DFT results

Formula & Symmetry & Case & Functional & Result \\
\hline
TaVN & P3m1 & (11-20) surface, 7.5 Å film & r2SCAN meta-GGA & average distance from each atom to its closest neighbor 1.991 Å; slab thickness between the outermost nuclei 5.953 Å; smallest interatomic separation 1.896 Å \\
ordered Mg0.75Cd0.25IrRhAl & #215 & - & r2SCAN meta-GGA & volume 14.1 Å^3/atom \\
YScAl4N6 & Pm & - & PET-MAD-S 1.6 (machine-learned potential) & incompressibility 140 GPa \\
TiV2MoN4 & #156 & - & TASK & N(E) within ~0.4 eV of E_F 0.391 states/eV per atom \\
InSb3Se6(010) slab & #11 & 4.1 Å thick film & r2SCAN meta-GGA & electron affinity χ 3.79 eV \\
AuCu3Al2 & #15 & - & r2SCAN meta-GGA & lattice parameter a 5.275 Å; cell length b 5.274 Å; c-axis lattice parameter 11.87 Å \\
MnCr2GeSe6 & #146 & neutral V_Cr defect (site 2 of 2), supercell size: 30 atoms & PBEsol+DMFT & largest lasting magnetic moment of any d shell in the paramagnetic regime 3.841 μ_B; largest unscreened (instantaneous) d-shell local moment 3.974 μ_B \\
Cu9ZnGa2 & #123 & neutral V_Cu defect (site 4 of 4), relative to the pure elements, supercell of 48 atoms & SevenNet-l3i5 (machine-learned potential) & E_form 0.67 eV \\